DFT results

[r2SCAN] Re3Ti on amorphous HfO2 (remark: a learned potential made the glass): Φ_m of the separated electrode = 3.751 eV, unrelaxed W_sep = 3.408 J/m^2
[r2SCAN+rVV10 with HSE06 band edges] B2 HoHg(100)/hexagonal CdSe(11-20) interface (remark: this method failed a lab check: a barrier's change between two metals on one substrate; 4f levels left out): electron Schottky barrier = -0.36 eV, hole Schottky barrier = 1.82 eV
[r2SCAN+rVV10] cubic LaRu2(111) covered by cubic Cu3Au(111): ideal work of separation (W_sep) = 2.60 J/m^2, shortest interatomic distance across the interface = 2.66 Å, interfacial contact potential = 2.05 eV
[r2SCAN+rVV10 with HSE06 band edges] film of orthorhombic TlF(001) on hexagonal Ba4Ta2O9(0001): valence band offset of TlF with respect to Ba4Ta2O9 = 0.38 eV, conduction band offset of TlF with respect to Ba4Ta2O9 = -1.73 eV